Simulation summary

## WTiSSe3 (P3m1), (0001)-plane biaxial strain: +2%
PBE+D3(BJ) results
N(E) within ~0.2 eV of EF: 0.204 states/eV per atom
energy difference ΔE with respect to the unstrained lattice: 9.622 meV atom⁻¹
average in-plane normal stress (+ tensile, − compressive): 3.912 GPa

## Cu6GaGe (Pmm2)
LDA (VWN) results
N(E) within ~0.2 eV of EF: 0.279 states/eV per atom

## WC-type MoC
PBE+SOC results
N(E) within ~0.2 eV of EF: 0.218 states/eV per atom
average band velocity magnitude at EF: 5.468 10⁵ m/s

## Cs2AgPCl6 (P4/mmm), at 6 GPa
DFT-r2SCAN results
N(E) within ~0.2 eV of EF: 0.123 states/eV per atom

## NaLiMn2S4 (Pm)
LAK results
N(E) within ~0.2 eV of EF: 0.530 states/eV per atom
spin polarization P close to the Fermi level: 100 %
maximum local spin moment: 4.021 μ_B

## Zr2Ti3N5 (R-3m)
BLYP results
N(E) within ~0.2 eV of EF: 0.401 states/eV per atom

## Zn2PH (P-6m2), with the lattice vectors of Zn2PF
DFT-r2SCAN results
N(E) within ~0.2 eV of EF: 0.023 states/eV per atom

## In2AlGaN3As (Cm)
DFT-r2SCAN results
N(E) within ~0.2 eV of EF: 0.098 states/eV per atom